interstitial H near the a-La<sub>2</sub>O<sub>3</sub>/a-SiO<sub>2</sub> interface, z = 5.5 Å into a-La<sub>2</sub>O<sub>3</sub> (z = 0 at interface 1), bonding neighbors: q = +2, 1 La + 1 O, and q = -1, 4 La; HISS (remark: one site in one model; shallow levels aren't counted; includes a wider rearrangement of the stack; its depth differs with its charge); stable charge state at the VBM of amorphous La<sub>2</sub>O<sub>3</sub>: 2 e; q at E<sub>F</sub> = E<sub>CBM</sub> of amorphous La<sub>2</sub>O<sub>3</sub>: -1 e